DFT results

Calculations on a Si dangling bond back-bonded to three N atoms near the interface of Si3N4 on the polar faces of Al0.25Ga0.75N (5.1 Å into the amorphous Si3N4 from interface 2, the N face, (000-1), of Al0.25Ga0.75N against Si3N4, total charge 0, reaction: Si• + HF → Si-F + H) with r2SCAN+rVV10 (remark: one path at one site in one model; a higher saddle may be missing; more than one step, with one saddle converged; not checked against measurements) yield a reverse barrier of 0.55 eV.